exit-channel complex of the protolysis Rh(CH2CHCH2)3(g) + CH3CH2OH(g) → Rh(CH2CHCH2)2(CH3CH2O)(g) + CH3CHCH2(g), multiplicity: singlet
functional: ωB97M-V//ωB97X-D3(BJ)
remark: not checked against measurements
enthalpy at 298 K relative to the separated reactants: -9.7 kJ/mol

the reactant complex of the gas-phase protolysis GaF3 + (CH3)3CNH2 → Ga((CH3)3CNH)F2 + HF, singlet
functional: r2SCAN-D4//ωB97X-D3(BJ)
remark: not checked against measurements
enthalpy at 298 K relative to the separated reactants: -184.8 kJ/mol

the product complex of the gas-phase protolysis Ti(N(CH3)2)2Cl2 + CH3OH → Ti(N(CH3)2)(CH3O)Cl2 + HN(CH3)2, singlet
functional: PBE0-D3(BJ)//ωB97X-D3(BJ)
remark: not checked against measurements
enthalpy at 298 K relative to the separated reactants: -108.2 kJ/mol

reactant complex of the gas-phase abstraction Co(Me-amd)2 + OH → Co(CH3NC(CH2)NCH3)(Me-amd) + H2O, quintet; Me-amd: N,N'-dimethylacetamidinate
functional: ωB97M-V//ωB97X-D3(BJ)
remark: not checked against measurements
enthalpy at 298 K relative to the separated reactants: -151.6 kJ/mol

post-reactive complex for ZrH2F2 + SiH4 → ZrH3F + SiH3F (ligand exchange, gas phase), multiplicity: singlet
functional: PBE0-D3(BJ)//ωB97X-D3(BJ)
remark: not checked against measurements
enthalpy at 298 K relative to the separated reactants: 76.5 kJ/mol

the reactant complex of the gas-phase ligand exchange GaH2(C2H5) + AlH3 → GaH3 + AlH2(C2H5), singlet
functional: PW6B95-D3(BJ)//ωB97X-D3(BJ)
remark: not checked against measurements
enthalpy at 298 K relative to the separated reactants: -132.5 kJ/mol

the reactant complex of the gas-phase abstraction Cu(iPr-amd) + NH2 → Cu(CH3CH(CH3)NC(CH2)NCH(CH3)CH3) + NH3, doublet; iPr-amd: N,N'-diisopropylacetamidinate
functional: r2SCAN-D4//ωB97X-D3(BJ)
remark: not checked against measurements
enthalpy at 298 K relative to the separated reactants: -271.2 kJ/mol

pre-reaction complex of the gas-phase ligand exchange TaF5 + Ga(CH3)3 → Ta(CH3)F4 + Ga(CH3)2F, multiplicity: singlet
functional: PW6B95-D3(BJ)//ωB97X-D3(BJ)
remark: not checked against measurements
enthalpy at 298 K relative to the separated reactants: -28.8 kJ/mol

reactant complex of the gas-phase oxidative addition Ir(hfac)(CO) + N2H4 → Ir(hfac)(NH2)2(CO), singlet; hfac: hexafluoroacetylacetonate
functional: PBE0-D3(BJ)//ωB97X-D3(BJ)
remark: not checked against measurements
enthalpy at 298 K relative to the separated reactants: -231.0 kJ/mol

precursor complex for the gas-phase MoCl5 + GeH2 → Mo(GeH2Cl)Cl4 insertion, spin-1/2 state
functional: PW6B95-D3(BJ)//ωB97X-D3(BJ)
remark: not checked against measurements
enthalpy at 298 K relative to the separated reactants: -127.3 kJ/mol

pre-reaction complex of the gas-phase ligand exchange TiHI3 + BH3 → TiH2I2 + BH2I, multiplicity: singlet
functional: ωB97M-V//ωB97X-D3(BJ)
remark: not checked against measurements
enthalpy at 298 K relative to the separated reactants: -185.7 kJ/mol

product complex of the gas-phase ligand exchange Ti(N(CH3)2)2Cl2 + AlCl3 → Ti(N(CH3)2)Cl3 + Al(N(CH3)2)Cl2, multiplicity: singlet
functional: PW6B95-D3(BJ)//ωB97X-D3(BJ)
remark: not checked against measurements
enthalpy at 298 K relative to the separated reactants: -158.0 kJ/mol